Computed values

crystal, symmetry, case, theory, ⁶⁹Ga quadrupole coupling constant [MHz], net spin within the atom's Voronoi cell [electrons]
wurtzite GaN, P63mc, "Cd on Ga's site next to Fe on Ga's site, charge -1, spin 5/2, about Cs symmetry, nucleus: Ga with 4 N at 1.94 to 1.95 Å, 3.19 Å from the atom with the most spin, mean of 2 alike", r2SCAN on HSE06 geometries, -2.29, 0.010